DFT results

optB88-vdW//r²SCAN+rVV10 predicts that the reaction OctPO3H2* → OctPO3H2 at a full inhibitor layer of octylphosphonic acid (bound by OctPO3H2 + OH* → PC8H17O3* + H* + H2O; 5.0 per nm²) on amorphous HfO2 film surface with an areal OH density of 6.7/nm² (supercell area of 1.19 nm²) (remark: r2SCAN+rVV10 missed its lab check on layers' densities and losses; one patch of a glass that a learned potential made) has a reaction energy (to the separated products) of 2.66 eV.

r²SCAN+rVV10 gives the reaction SiMe2(tBu)(NMe2) → SiMe2(tBu)* + NMe2* (SiMe2(tBu)(NMe2) = (tert-butyl)(dimethylamino)dimethylsilane) on clean W(110) (supercell area of 1.13 nm²) (remark: not checked against measurements) a reaction energy (from the separated reactants to the adsorbed products) of -2.48 eV.

rev-vdW-DF2//r²SCAN+rVV10 predicts that the reaction [C5H14NSi]* + Hf(MeCp)2Me2 → Me* + [C5H14NSi]Hf(MeCp)2Me* (Hf(MeCp)2Me2 = dimethylbis(methylcyclopentadienyl)hafnium) at a full inhibitor layer of (dimethylamino)trimethylsilane (bound by SiMe3(NMe2) → SiC5H14N* + ½ H2; 1.9 per nm²) on bare Ru(0001) (1.57 nm² cell) (remark: not checked against measurements) has a reaction energy (from the separated reactants to the adsorbed products) of 0.15 eV.

r²SCAN+rVV10 predicts that the reaction Mo(C6H6)* + H2 → MoH(C6H6·H)* on amorphous WO3 with 4.1 OH per nm² (a model of tungsten's native oxide), carrying the product of Mo(C6H6)2 → Mo(C6H6)* + C6H6 (supercell area of 1.46 nm²) (remark: not checked against measurements; one patch of a glass that a learned potential made; the path runs on past a lower product; the precursor's own reaction is doubtful; the reference surface relaxed to a lower form; the surface rearranged as it relaxed) has a reaction energy (from the separated reactants to the adsorbed products) of 0.83 eV.

r²SCAN+rVV10 predicts that the reaction N-H* + Ru(acac)2(CO)2 → N-Ru(acac)(CO)2* + Hacac (Ru(acac)2(CO)2 = bis(acetylacetonato)dicarbonylruthenium) on amorphous Si3N4 with 4.3×10¹⁴ cm⁻² NH2 and 4.3×10¹⁴ cm⁻² NH (supercell area of 2.33 nm²) (remark: not checked against measurements; its edge-sharing tetrahedra may be unusually reactive; one patch of a glass that a learned potential made; the slab has a lower form) has a reaction energy (from the separated reactants to the adsorbed products) of 0.01 eV, a reaction energy (from the separated reactants to the separated products) of 1.17 eV and a desorption energy of the gaseous product of 1.16 eV.

RPBE//r²SCAN+rVV10 predicts that the reaction Ru(CO)3(tmm·H)* + H2 → RuH(CO)3(tmm·H)* + H* (with that H on an atom that held the fragment) on TiN(111), with a full layer of O in the places of the next N, and H on one O in three, carrying the product of O-H* + Ru(tmm)(CO)3 → O-Ru(CO)3(tmm·H)* (supercell area of 0.93 nm²) (remark: not checked against measurements; a product has no bond to the surface, and might desorb; other bonds change too; the precursor's own reaction is doubtful; the reference surface relaxed to a lower form) has a reaction energy (from the separated reactants to the adsorbed products) of -0.88 eV.

ωB97M-V//r²SCAN+rVV10 gives the reaction O-H* + Cu(dmap)2 → O-Cu(dmap)* + Hdmap (Cu(dmap)2 = bis(1-dimethylamino-2-propoxo)copper) on amorphous SiO2 film surface with an areal OH density of 4.1/nm² (supercell area of 1.45 nm²) (remark: not checked against measurements; one patch of a glass that a learned potential made; the slab has a lower form) a reaction energy (from the separated reactants to the adsorbed products) of -1.91 eV, a reaction energy (from the separated reactants to the separated products) of -0.67 eV and a desorption energy of the gaseous product of 1.24 eV.

optB88-vdW//r²SCAN+rVV10 predicts that the reaction [C5H4N]H* + Hf(NMe2)4 → [C5H4N]Hf(NMe2)3* + HNMe2 (Hf(NMe2)4 = tetrakis(dimethylamido)hafnium) at a full inhibitor layer of pyridine (bound by pyridine → C5H4N* + H*; 2.0 per nm²) on amorphous MoO3 with 4.1 OH per nm² (a model of molybdenum's native oxide) (1.46 nm² cell) (remark: not checked against measurements; a structure isn't fully relaxed; one patch of a glass that a learned potential made) has a reaction energy (from the separated reactants to the adsorbed products) of -2.34 eV and a reaction energy (from the separated reactants to the separated products) of -1.61 eV.

rev-vdW-DF2//r²SCAN+rVV10 predicts that the reaction [C2H3O2]* + Ru(PhEt)(Et-chd) → [C2H3O2]Ru(PhEt)* + Et-chd (Ru(PhEt)(Et-chd) = (1-ethyl-1,4-cyclohexadiene)(ethylbenzene)ruthenium) at a full inhibitor layer of acetic acid (bound by AcOH → C2H3O2* + ½ H2; 6.7 per nm²) on clean Cu(111) (supercell area of 1.48 nm²) (remark: not checked against measurements) has a reaction energy (from the separated reactants to the separated products) of 1.64 eV.

optB88-vdW//r²SCAN+rVV10 predicts that the reaction InCp → C5H4In* + H* (by C-H scission; InCp = (cyclopentadienyl)indium) at a full inhibitor layer of aniline (bound by aniline → C6H6N* + ½ H2; 2.6 per nm²) on clean Mo(110) (supercell area of 1.54 nm²) (remark: not checked against measurements; the inhibitors move aside, over an unknown barrier) has a reaction energy (from the separated reactants to the adsorbed products) of -0.28 eV.

optB88-vdW//r²SCAN+rVV10 gives the reaction Si-H* + HfCp(NMe2)3 → Si-Hf(C5H5)(NMe2)2* + HNMe2 (HfCp(NMe2)3 = (cyclopentadienyl)tris(dimethylamido)hafnium) on dimerized Si(100)-(2×1) slab bearing one NH2 per dimer along one side of the row and one H per dimer along the other (supercell area of 1.18 nm²) (remark: not checked against measurements) a reaction energy (from the separated reactants to the adsorbed products) of -0.24 eV, a reaction energy (from the separated reactants to the separated products) of 0.05 eV and a desorption energy of the gaseous product of 0.29 eV.